crystal  space group  system  theory  average volume per atom [Å³ per atom]
AlIn$_2$AsP$_2$  P3m1, No. 156  pressurized to 2 GPa  DFT (PBE)  24.8